- gaseous SeMe(NiPr2), name: (diisopropylamido)(methyl)selenium: ωB97M-V without VV10//ωB97X-D3(BJ) total dipole moment 0.86 D
- 4H-silicon carbide, Cr hopping between interstitial positions, path: the lowest for long-range travel within one plane, charge +1: r2SCAN meta-GGA (remark: a change of spin could lower the barrier; the supercell may bias an open shell's anisotropy; a doubtful electronic state; not checked against measurements) energy barrier to migration with the cell volume changed hydrostatically by -1.5% 3.406 eV, energy barrier to migration with the cell volume changed hydrostatically by +1.5% 3.045 eV, hopping barrier for (001) biaxial strain of -2% 3.136 eV, minimum hopping barrier among orientations at ε = -1% under uniaxial stress σ ∥ [100] 3.189 eV
- OH-terminated α-cristobalite SiO2(101), 4.9 single SiOH/nm², reaction O-Ta(NMe2)4* + O3 → O-Ta(NMe2)3(NMeCH2-OOOH)* (oxidant's insertion; following O-H* + Ta(NMe2)5 → O-Ta(NMe2)4* + HNMe2; the grafted Ta is bonded to one O of the surface), 1.63 nm² cell: rev-vdW-DF2//r²SCAN+rVV10 (remark: not checked against measurements) energy of the product relative to the separated reactants -2.12 eV
- freestanding monolayer h-BN with adsorbed C2H4, coverage 0.74 per nm², intact: r²SCAN+rVV10 net QTAIM charge of the adsorbate 0.00 e, adsorbate-induced shift of the vacuum level 0.00 eV
- corundum (alumina), Na_Al center, charge 0, spin 1, about C1 symmetry, nucleus: O with 3 Al at 1.87 to 1.96 Å and 1 Na at 2.11 Å, with the most spin, mean of 2 alike: HSE06 hybrid DFT principal component of A(¹⁷O) with the smallest absolute value 26.1 MHz, oxygen-17 hyperfine interaction tensor eigenvalue with the middle absolute value 26.2 MHz, ¹⁷O principal hyperfine coupling constant (largest in magnitude) -128 MHz, core spin-polarisation contribution to A_iso(¹⁷O) 42.9 MHz
- bare (10-10)-oriented ruthenium surface, ordered monolayer of the phosphonic acid C12H27O3P (R-PO(OH)2 → RPO3H* + ½ H2, R = dodecyl), 3.49 molecules per nm², 2 per cell: optB88-vdW on rev-vdW-DF2 geometries (remark: not checked against measurements) per-molecule reaction energy ΔEr (from the uncoated surface and gaseous reactant, ΔEr < 0 favorable) -3.77 eV
- amorphous-phase LaAlO3, reaction La-O + HCl → La-Cl + H-O of one molecule with one La-O bond, at one 2.5 Å bond picked for a low transition state, with the attacked La bonded to 6 O, and the leaving O to 1 Al and 3 La at angles of 91°, 111° and 141° to the bond, before the molecule comes: r²SCAN+rVV10 (remark: a learned potential made the glass) Bader charge on the attacked La atom 2.17 e, net Bader charge on the departing O -1.52 e
- the reaction 7 Al(C2H5)3(g) + [NiCl2]2(g) → Ni2Al3(s) + 4 Al(C2H5)2Cl(g) + 13 C2H4(g) + 13/2 H2(g): ωB97M(2) with measured sublimation enthalpies and rev-vdW-DF2's formation energy of the solid (remark: the same calculation in ωB97M-V missed its lab check) change in enthalpy on reaction, ΔH, at 298 K 2.08 eV
- amorphous-phase As2Se3, reaction As-Se + HF → As-F + H-Se of one molecule with one As-Se bond, at one 2.41 Å bond picked for a low transition state, with the attacked As bonded to 3 Se, and the leaving Se to 2 As at an angle of 89° to the bond, with the molecule beside it, before it reacts: r²SCAN+rVV10 (remark: a learned potential made the glass) leaving-group distance d(As–Se_lg) at the attacked As 2.40 angstrom, As···F separation of the attacked centre and the guest molecule's F 3.09 angstrom, r(F_mol···H_transferred) 0.96 angstrom, distance between the leaving-group selenium and the transferring hydrogen 3.28 angstrom
- baddeleyite-type hafnium oxide, vanadium incorporated on the Hf sublattice, charge +2, spin 1/2, about C1 symmetry, nucleus: Hf with 7 O at 2.02 to 2.21 Å, 2.19 Å from the atom with the most spin: PBEsol on HSE06 geometries (remark: a lower, rearranged state exists) Voronoi spin population of the atom -0.009 electrons
- AlNTi2 [#194], Nb diffusion via vacancies, on Al's site, paired with a vacancy of Al: PBEsol on r²SCAN geometries (remark: not checked against measurements; activation energies built on it missed their lab check) migration energy in the (001) plane 0.90 eV, highest transition-state energy among the impurity hops, referenced to the ground-state impurity–vacancy complex 0.71 eV
- gas-phase protolysis Co(EtCp)2 + HI → Co(EtCp)I + EtCpH, EtCpH: 1-ethylcyclopentadiene: ωB97M-V//ωB97X-D3(BJ) (remark: this method missed its lab check on activation energies) transition-state enthalpy (298 K, doublet, step 1 of 2) relative to infinitely separated reactants 51.9 kJ mol⁻¹
- IGZO, O primary knock-on atom (PKA), layered, Ga/Zn-ordered structure, axes b < a < c, bonded to 3 In and 1 Zn, 182-atom cell at 0 K, kicked about 3° off [100], 60° from pointing at a bonded neighbour, on a line that passes 0.9 Å from the In atom 3.9 Å ahead, one trajectory after a recoil of 14.3 eV: r²SCAN molecular dynamics final PKA displacement 4.0 angstrom
- interstitial Bi in a-SiCN:H with 39 at.% H, charge 0, mean over cells: r2SCAN meta-GGA (remark: the glass is a bond-switching model; charge or spin leaves the guest in some cells; an electronic state is unsure) total spin moment at the transition state (TS) of the hop 2 μB
- the gas-phase protolysis Ti(CH3)2Cp2 + N2H4 → Ti(NH2NH)(CH3)2Cp + CpH: r²SCAN-D4//ωB97X-D3(BJ) (remark: the same calculation in ωB97M-V missed its lab check on activation energies) ΔH‡ (298 K, singlet path, vs. separated reactants) 58.3 kJ mol⁻¹
- the gas-phase addition MoO2(acac)2 + NH3 → Mo(NH2O)(acac)2(OH), acac: acetylacetonate: r²SCAN-D4 on a saddle from the learned potential OrbMol-v2 (remark: not checked against measurements; DFT didn't confirm this saddle) relative electronic energy of the singlet TS for step 2 of 2 (separated reactants taken as zero) 285.4 kJ mol⁻¹
- amorphous GeS2, reaction Ge-S + HCl → Ge-Cl + H-S of one molecule with one Ge-S bond, at one 2.35 Å bond picked for a low transition state, with the attacked Ge bonded to 2 S, and the leaving S to 2 Ge at an angle of 83° to the bond: rev-vdW-DF2 on r²SCAN+rVV10 geometries (remark: the same calculation in r2SCAN+rVV10 missed its lab check on reaction energies; a learned potential made the glass; the attacked bond doesn't fully break) product-state energy with the free molecule plus empty glass as the zero of energy (negative = more stable) -0.68 eV
- F diffusion along the coincidence interface of W(110) with N-terminated TiN(111), matched at 14:13 surface cells, rotated by 0.8°, TiN strained by 0.8% and -2.2%: r2SCAN meta-GGA (remark: this method missed its lab check; an idealized interface; metastable, as the host can rebuild around the defect) activation enthalpy of diffusion in the [-111] direction, including any defect formation enthalpy 3.14 eV, activation enthalpy of diffusion in the [1-12] direction, including any defect formation enthalpy 3.14 eV, activation energy in the easiest direction minus the bulk value 2.19 eV, Ea,gb(min) − Ea,bulk + ΔE_seg -1.63 eV
- interstitially incorporated H in amorphous In–Ga–Sn–Zn–O (atomic ratio In:Ga:Sn:Zn = 2:1:1:2), charge -1, with H bonded to Zn at 1.70 Å, In at 1.84 Å, and 2.51 Å from the nearest O: r2SCAN meta-GGA (remark: a learned potential made the glass; this method's wavenumbers just missed their lab check) highest-frequency H vibrational mode (harmonic) 1733 1/cm, Bader atomic charge of H -0.43 e
- clean Cu2O(111) surface, surface Cu atom (bonded to O; 2.9 Å below the adsorbate-free surface's top heavy atom; one of 3 alike) beside reacted AlMe2(OiPr) (split into C4H10AlO (on Cu and O) and CH3 (on O)), coverage 0.81 per nm²: HSE06 ΔSCF on r²SCAN+rVV10 geometries (remark: its lab check passed, but had no case like this; another termination may be more stable; the surface is metastable, as it has a lower form; includes a rearrangement of the slab; other products may be lower; less sure for a transition metal in a compound) XPS chemical shift of Cu 2p3/2 from the substrate component 0.22 eV
- the reaction N2H4* → 2 NH2* on Mo(321) precovered with 6.3 Br per nm², 1.11 nm² cell: harmonic transition-state theory on rev-vdW-DF2 (remark: this method missed its lab check on clean surfaces' barriers; any barrier to entering the layer is left out) log10 of the reactive sticking coefficient at 300 °C, neglecting site blocking by the layer 0.0
- single zirconium adatom supported on monolayer SnS2 in the 1T phase: r²SCAN+rVV10 (remark: this method missed its lab check on metal adatoms; may depend on the cell and k-mesh) adatom adsorption energy, E_ads = E(slab+atom) − E(slab) − E(atom) -6.183 eV
- Re-doped 2H-MoSe2 (P63/mmc) with 4.17% of Mo sites substituted (6.7×10²⁰ cm⁻³), bulk layered crystal, periodic array of neutral dopants, at the undoped r2SCAN+rVV10 lattice, no spin-orbit coupling: r²SCAN on r²SCAN+rVV10 geometries (remark: the same calculation in HSE06 missed its lab check) c-axis optical effective mass of the undoped host at the same electron density in the rigid-band approximation 0.611 m₀, m_opt,⊥c (undoped host, RBA, matched electron concentration) 0.715 m₀
- atomic Ni incorporated interstitially in a-C:H ([H] = 36 at.%), Fermi level at mid-gap: PBEsol on r²SCAN geometries (remark: not checked against measurements; the glass is a bond-switching model) energetically favored charge state 0.00 e
- adsorbate-free monoclinic ZrO2(-111) surface, ordered monolayer of the carboxylic acid C7HF5O2 (R-COOH → RCOO* + H*, R = pentafluorophenyl, H* on a surface anion), 3.38 molecules per nm², 3 per cell: rev-vdW-DF2 (remark: not checked against measurements) per-molecule reaction energy ΔEr (from the uncoated surface and gaseous reactant, ΔEr < 0 favorable) -2.63 eV, grafting energy per unit area from the vapour onto the ungrafted surface (negative = favourable) -8.9 eV/nm²
- Al3N4Y [#8], K_Al center, an ordered alloy, on the 2a site with 4 N neighbours at a mean 1.95 Å, in the growth that favours it most, with chemical potentials relative to the elements of 0 eV for K and -2.23 eV for Al: r²SCAN with HSE06 band edges + a polaron self-interaction correction (remark: the host itself is unstable; the chemical potentials are unsure; not checked against measurements) formation energy (charge -1, Fermi level at VBM) 5.96 eV
- TiAl [P4/mmm], L10 structure, in shear on (001) along [100], other stresses relaxed: r2SCAN meta-GGA (remark: run without spin, though a magnetic state lies lower at the highest stress; past the first instability in r2SCAN) smallest titanium–aluminum separation at maximum stress between atoms that were neighbours at zero strain 2.7 angstrom, longest Ti-Al distance at maximum stress among pairs that are neighbours in the undeformed lattice 3.29 angstrom, shortest Ti–Ti bond length at peak stress among bonds present in the unstrained crystal 2.77 angstrom, max. Ti-Ti interatomic distance at max. stress (zero-strain neighbor list) 2.77 angstrom, shortest Al–Al bond length at peak stress among bonds present in the unstrained crystal 2.77 angstrom, max. Al-Al interatomic distance at max. stress (zero-strain neighbor list) 2.77 angstrom
- palladium monosilicide [#62], free-standing [100] nanowire (d = 0.45 nm), 6 atoms per repeat, as Pd3Si3, 300 K, current along the wire: PBEsol on rescaled r²SCAN geometries (remark: not checked against measurements; partly reconstructed from the ideal cut; gapped, so only thermal carriers conduct and the value is very unsure) ballistic conductance 0.0038 G₀, conductance per unit cross-section in the ballistic limit 0.0019 ×10¹⁵ S/m², ballistic conductance per unit area relative to bulk 0.0031, conductivity relative to bulk at the same constant relaxation time 0.0008
- O vacancy holding one H in amorphous Sn-Zn oxide (Sn:Zn = 1:2), mean over sites: DD-PBE0 (remark: a learned potential made the glass; not checked against measurements) ΔE per H for filling the vacancy from H2(g), q = 0 (empty) → +1 (filled), EF = E_CBM (negative = favorable) 0.31 eV, ΔE per H for filling the vacancy from H2(g), q = +2 (empty) → +1 (filled), EF = E_CBM (negative = favorable) -1.12 eV
- a shorted capacitor of tetragonal (P4mm) PbZr0.5Ti0.5O3 (001) between Ni-ended NiAl(001) electrodes, 16 cation planes thick, ending in (Zr,Ti)O2 below and PbO above, ordered alloy, CsCl-type NiAl strained to fit the film, abrupt single-domain model, polarized away from the top interface: PBEsol with a finer k-mesh on r²SCAN+rVV10 geometries (remark: the same calculation in HSE06 missed its lab check; carriers spilled into the film in r2SCAN+rVV10, so barriers and fields reflect a pinned band edge, not the interface) n-type SBH (polarization away from the interface) 1.42 eV, electron barrier Φe at the interface with positive bound polarization charge -0.16 eV, hole Schottky barrier height with polarization pointing away from the interface 1.00 eV, hole injection barrier at the electrode to which the polarization points 2.58 eV
- unsupported (0001)-oriented slab of 6 cation layers from the P-3m1 hexagonal polymorph of La2O3, indexed on a 3.9 × 3.9 × 6.1 Å cell, 2×2 cell, bare, doped with 2 N for O and 1 O vacancy per 53 Å² cell, dopants in the second cation layer: r²SCAN on r²SCAN+rVV10 geometries (remark: the same calculation in r2SCAN+rVV10 missed its lab check) energy change on dopant segregation from the middle of the slab (negative if energetically preferred) 0.109 eV per N
- F⁻-mediated scission, with NH4⁺ present, of the Ge-Ge σ bond in Ge(GeH3)3-GeH3 in water (cluster model of germanium), 3 further explicit waters, etchant at 1 mol/L, its parts already together, direct path with no adduct: PBE0-D3(BJ)/SMD//B3LYP-D4 (remark: this method missed its lab check; ωB97M-V's barriers for Ge and SiGe are far above those from measured etch rates) Gibbs free energy of activation ΔG‡ at 25 °C for the greatest climb from the reactants or any previously reached minimum 171.1 kJ mol⁻¹, common logarithm of the transition-state theory (TST) rate per bond per second with 1 molar pre-associated etchant at 25 °C -17.2